We ran r²SCAN+rVV10 on trigonal GeSb$_{4}$Se$_{4}$ (P$\bar{3}$m1) and found that its formation energy is -0.18 eV per atom.
We ran r²SCAN+rVV10 on trigonal NiTe$_{5}$Ti$_{2}$ (P$\bar{3}$m1) and found that its formation energy is -0.64 eV per atom.
We ran r²SCAN+rVV10 on triclinic ordered AlTe$_{0.5}$S$_{2.5}$ (P1) and found that its formation energy is -0.73 eV per atom.
When Au3 Ge1 K1 S4 (Pbca, orthorhombic) is calculated with r2SCAN, the formation energy is -0.52 eV per atom.
We ran r2SCAN on ThScAu2InSn (I-4) and found that its formation energy is -0.75 eV per atom.
When orthorhombic Fe$_{2}$Ge (Pbcm) (non-spin-polarized) is calculated with r2SCAN, the formation energy is 0.55 eV per atom.
We ran r2SCAN on Mg2Nb3W5 (P4/nmm) and found that its formation energy is -0.01 eV per atom.
When triclinic Fe$_{2}$Mg$_{8}$O$_{11}$ (P$\bar{1}$) is calculated with r2SCAN, the formation energy is -2.62 eV per atom.
We ran r2SCAN on orthorhombic NbO$_{5}$V (Pnma) and found that its formation energy is -2.72 eV per atom.
We ran r2SCAN on orthorhombic NiP$_{2}$Zn (Cmcm) and found that its formation energy is -0.27 eV per atom.
We ran r2SCAN on orthorhombic GeMnTi$_{6}$ (Cmc2$_{1}$) and found that its formation energy is -0.20 eV per atom.
We ran r²SCAN+rVV10 on Mn3CoP3 (Cmc21) and found that its formation energy is -0.48 eV per atom.